Computed values

Calculations on interstitial H next to interstitial H in α-Al2O3 (R-3c) (in its lowest form at each charge) with HSE06 (remark: not checked against measurements) yield a lowest principal value of the force dipole tensor at defect charge q = 0 (positive when it dilates the crystal) of 5.4 eV, an intermediate principal elastic dipole component, charge 0 (sign convention: positive = expansive) of 8.2 eV and a maximum eigenvalue of the elastic dipole tensor Pij for q = 0 (positive = expansive) of 9.1 eV.
Calculations on zb-AlN:Dy with Dy on 33.3% of cation sites (no applied stress, one SQS realization with cell contents Al32Dy16N48) with PBEsol (remark: not checked against measurements) yield a cell parameter a of 4.653 angstrom.
With r2SCAN+rVV10, we obtain for V_Ti in free-standing monolayer TiS3 (remark: the same atoms are lower as another defect; not checked against measurements) an E_form of the neutral defect relative to bulk hcp Ti of 6.62 eV, a formation energy of the neutral defect under Ti-rich conditions of 6.62 eV and a formation energy of the neutral defect under S-rich conditions of 2.15 eV.
With r2SCAN on HSE06 geometries, we obtain for a complex of a nitrogen atom occupying an oxygen lattice site and a nitrogen atom occupying an oxygen lattice site in monoclinic HfO2 (P2_1/c) (charge +2, spin 1, on the O site with 3 Hf at a mean 2.08 Å and the O site with 3 Hf at a mean 2.08 Å, about C1 symmetry, nucleus: O with 4 Hf at 2.12 to 2.33 Å, 2.85 Å from the atom with the most spin) an e²qQ/h for ¹⁷O of -0.55 MHz and a N↑ − N↓ in the atom's Voronoi cell of 0.017 electrons.